Computed values

* 1T-hafnium(IV) sulfide, N substitutional on S, biaxial ε_∥ = +3% on (0001), 16.7% N: PBE+D3(BJ) lattice constant a 3.706 Å, lattice constant c 5.361 Å, mean distance from the doped site to its 3 nearest neighbours 2.053 Å, change in volume per atom -5.714 %
* In4GaP4As (Cm): DFT-PBE lattice constant a 7.246 Å, lattice constant b 4.183 Å, lattice constant c 17.29 Å
* TaNbCN (P3m1), O substitutional on C (next to 6 Ta), site fraction 1/8: DFT-PBEsol lattice constant a 3.099 Å, lattice constant c 10.54 Å, mean distance from the doped site to its 6 nearest neighbours 2.262 Å, change in volume per atom 0.032 %
* ordered GeS0.5Se0.5 (Pmn21): rev-vdW-DF2 lattice constant a 3.792 Å, lattice constant b 10.83 Å, lattice constant c 4.330 Å, density 4.786 g/cm³, mean distance to the nearest neighbour 2.512 Å, mean distance from Se to its 3 nearest neighbours 2.584 Å
* ScGa3Al2N6 (Cm): DFT-r2SCAN lattice constant a 11.70 Å, lattice constant b 3.212 Å, lattice constant c 7.620 Å
* HfTiSiGe (Pmmm): DFT-PBE lattice constant a 3.807 Å, lattice constant b 3.836 Å, lattice constant c 4.635 Å, density 8.023 g/cm³, mean distance to the nearest neighbour 2.702 Å, mean distance from Ti to its 12 nearest neighbours 2.903 Å
* PtSSe, nanosheet: DFT-PBEsol lattice constant a 3.615 Å, height between the outermost atoms 2.526 Å
* SiGe (I-4m2), As substituting for Ge (next to 2 Ge and 2 Si), 16.7% As: DFT-r2SCAN lattice constant a 3.923 Å, lattice constant c 16.69 Å, mean distance from the doped site to its 4 nearest neighbours 2.469 Å, change in volume per atom 0.246 %
* ZnGeCl6, nanosheet: DFT-PBE lattice constant a 6.172 Å, height between the outermost atoms 2.726 Å
* PtNiSi2 (Pmc21), Co substitutional on Ni, site fraction 1/8: DFT-PBE lattice constant a 3.469 Å, lattice constant b 5.862 Å, lattice constant c 5.399 Å, mean distance from the doped site to its 10 nearest neighbours 2.528 Å, change in volume per atom -0.331 %
* TaTi3Si4 (Pmmm), Nb substitutional on Ta, site fraction 1/4: DFT-PBEsol lattice constant a 3.565 Å, lattice constant b 4.299 Å, lattice constant c 7.554 Å, mean distance from the doped site to its 12 nearest neighbours 2.762 Å, change in volume per atom -0.054 %
* Co3Ge2 (P-6m2), Si substituting for Ge (8-fold site), 1 in 12: DFT-PBE lattice constant a 3.925 Å, lattice constant c 4.850 Å, mean distance from the doped site to its 8 nearest neighbours 2.479 Å, change in volume per atom -0.611 %